Calculated properties

With r2SCAN, we obtain for Ga$_2$ScAsS$_3$ (Cm) a mean bond length between the Sc site and its 4 nearest neighbours of 2.498 Å.

With r2SCAN, we obtain for NaCd2ScSe3S (Cm) a mean bond length between the Sc site and its 4 nearest neighbours of 2.534 Å.